Within HSE06, MgSeO4 (No. 62) is found to have a theoretical widest gap near the Fermi level of 5.749 eV and a theoretical gap between filled and empty levels of 5.749 eV.

Cu2MgSiSTe3 (No. 8) was studied in PBEsol, where its theoretical widest gap near the Fermi level equals 0.813 eV and its theoretical gap between filled and empty levels equals 0.813 eV.

A neutral Bi vacancy (next to 3 I, 2 S and 1 Te) in a sheet of Bi2STeI2 (36-atom cell) was studied in r2SCAN (remark: doubtful), where its theoretical widest gap near the Fermi level equals 0.780 eV.

A S-for-Br substitution (next to 3 Pb) in a sheet of Pb2CaBr6 (1 in every 18 substituted) was studied in HSE06, where its theoretical widest gap near the Fermi level equals 2.677 eV, its theoretical gap between filled and empty levels equals 1.130 eV, its net spin moment of the cell equals 1 μB and its largest spin moment on one atom equals 0.438 μB.

A Cl-for-Te substitution (next to 5 Ba and 1 Ca) in ordered Ba0.75Ca0.25Te (No. 65) (1 in every 16 substituted) was studied in HSE06, where its theoretical widest gap near the Fermi level equals 2.276 eV and its theoretical gap between filled and empty levels equals 0.000 eV.

Within HSE06, a neutral Cd interstitial in CsCdZn3As3 (Pmm2) (32-atom cell) is found to have a theoretical widest gap near the Fermi level of 0.343 eV and a theoretical gap between filled and empty levels of 0.000 eV.

A neutral Ba vacancy (3-fold site) in ZnBa2AsSb (No. 11) (30-atom supercell) was studied in HSE06, where its theoretical widest gap near the Fermi level equals 0.910 eV and its theoretical gap between filled and empty levels equals 0.000 eV.

MgNa4Ge2Se6 (No. 5) was studied in PBEsol, where its theoretical widest gap near the Fermi level equals 1.878 eV and its theoretical gap between filled and empty levels equals 1.878 eV. In experiments on it, the band gap is 2.53 eV.

A neutral Se vacancy (site 5 of 7) in ordered In0.125Ga0.875Te0.125Se0.875 (No. 1) (32-atom supercell) was studied in GAM, where its theoretical widest gap near the Fermi level equals 0.314 eV and its theoretical gap between filled and empty levels equals 0.314 eV.

Within M05, CdHgSSe (Cm) is found to have a theoretical widest gap near the Fermi level of 2.017 eV and a theoretical gap between filled and empty levels of 2.017 eV.

A Ti-for-Al substitution (site 3 of 5) in Al5InSb6 (No. 6) (1 in every 10 substituted) was studied in HSE06, where its theoretical widest gap near the Fermi level equals 1.136 eV, its theoretical gap between filled and empty levels equals 1.136 eV, its net spin moment of the cell equals 1 μB and its largest spin moment on one atom equals 0.981 μB.

A Br-for-O substitution in Ag3NO3Se (No. 161) (1 in every 12 substituted) was studied in HSE06 (remark: doubtful: the run may have ended in a false, metastable or unconverged electronic or spin state), where its theoretical widest gap near the Fermi level equals 1.832 eV.

Within HSE06, a neutral Br vacancy in InCsBr3 (No. 148) (30-atom supercell) is found to have a theoretical widest gap near the Fermi level of 0.537 eV and a theoretical gap between filled and empty levels of 0.000 eV.

Within HSE06, Ba substituting for K (12-fold site) in K3ScV2O8 (P-3m1) (11.1% Ba) (remark: doubtful: a hybrid seldom loses a moment, so this one has probably kept a false state from its start) is found to have a theoretical widest gap near the Fermi level of 4.691 eV, a theoretical gap between filled and empty levels of 0.000 eV, a net spin moment of the cell of 0.000 μB and a largest spin moment on one atom of 0.000 μB.

Within HSE06, a Cl-for-S substitution (site 1 of 2) in ordered CdS0.75Se0.25 (No. 115) (1 in every 12 substituted) is found to have a theoretical widest gap near the Fermi level of 1.729 eV and a theoretical gap between filled and empty levels of 0.000 eV.

Within r²SCAN+rVV10, a Si-for-S substitution in SO3 (No. 14) (1 in every 8 substituted) is found to have a theoretical widest gap near the Fermi level of 4.132 eV and a theoretical gap between filled and empty levels of 1.508 eV.

Within DD-RSH-CAM, a neutral Cd vacancy in Al2CdS3Se (No. 1) (35-atom supercell) is found to have a theoretical widest gap near the Fermi level of 3.215 eV and a theoretical gap between filled and empty levels of 3.215 eV.

A neutral Ta vacancy in AlIrTaLi (No. 216) (32-atom supercell) was studied in r²SCAN+rVV10, where its theoretical widest gap near the Fermi level equals 0.548 eV and its theoretical gap between filled and empty levels equals 0.000 eV.

Within HSEsol, β-FeLiPO4 (remark: doubtful) is found to have a theoretical widest gap near the Fermi level of 3.067 eV.

Within r2SCAN, a Pb-for-Ag substitution in InAgMg2Se4 (No. 8) (1 in every 4 substituted) is found to have a theoretical widest gap near the Fermi level of 0.498 eV and a theoretical gap between filled and empty levels of 0.000 eV.

Eu substituting for La (site 1 of 2) in La2W2O9 (P-1) (1 in 4) was studied in SCAN+rVV10, where its theoretical widest gap near the Fermi level equals 3.002 eV and its theoretical gap between filled and empty levels equals 0.313 eV.

ordered Cd0.25Zn0.75Se0.5Te0.5 (No. 156) was studied in HSE06, where its theoretical widest gap near the Fermi level equals 0.862 eV and its theoretical gap between filled and empty levels equals 0.862 eV.

Br substituting for N in zinc-blende GaN (F-43m) (1 in 16) was studied in HSE06 (remark: doubtful: the moment doesn't fit the electron count, so bands are partly filled on this k-mesh), where its theoretical widest gap near the Fermi level equals 1.326 eV, its theoretical gap between filled and empty levels equals 0.000 eV, its net spin moment of the cell equals 1.5 μB and its largest spin moment on one atom equals 0.071 μB. As measured, undoped GaN (zincblende, F-43m) has a band gap of 3.3 eV (0 K, direct).

CaAl2Te4 (Cccm) was studied in HISS, where its theoretical widest gap near the Fermi level equals 2.397 eV and its theoretical gap between filled and empty levels equals 2.397 eV.

Within PBE0, CrLi2F6 (No. 136) (remark: doubtful) is found to have a theoretical widest gap near the Fermi level of 3.920 eV.

YCuSe2 (P3m1) was studied in HSE06, where its theoretical widest gap near the Fermi level equals 2.093 eV and its theoretical gap between filled and empty levels equals 2.093 eV.

A 2D sheet of HfSeHBr was studied in HSE06, where its theoretical widest gap near the Fermi level equals 2.926 eV and its theoretical gap between filled and empty levels equals 2.926 eV.

Within r²SCANh, a neutral Nb vacancy (site 1 of 2) in Nb2TaK3O9 (No. 6) (30-atom supercell) is found to have a theoretical widest gap near the Fermi level of 0.933 eV, a theoretical gap between filled and empty levels of 0.000 eV, a net spin moment of the cell of 5 μB and a largest spin moment on one atom of 1.060 μB.

A Mg-for-Pt substitution in tetragonal PtS (25% Mg-doped) was studied in TM, where its theoretical widest gap near the Fermi level equals 0.453 eV and its theoretical gap between filled and empty levels equals 0.453 eV. Experiment gives PtS (tetragonal, B17, P42/mmc) a band gap of 0.64 eV (polycrystal, thermal gap, p-type).

Within MGGAC, a W-for-Al substitution (4-fold site) in rhombohedral Al4C3 (1 in every 28 substituted) is found to have a theoretical widest gap near the Fermi level of 1.433 eV and a theoretical gap between filled and empty levels of 0.000 eV. When undoped Al4C3 (R-3m) is measured, the band gap is 2.0 eV (approximate value).

A Lu-for-Hf substitution (next to 4 S, 1 Se and 1 Te) in ordered HfS1.2Se0.4Te0.4 (No. 8) (1 in every 10 substituted) was studied in HSE06+D3(BJ), where its theoretical widest gap near the Fermi level equals 0.301 eV and its theoretical gap between filled and empty levels equals 0.000 eV.

Ga2CdSiO6 (No. 164) was studied in r²SCAN-L, where its theoretical widest gap near the Fermi level equals 0.739 eV and its theoretical gap between filled and empty levels equals 0.739 eV.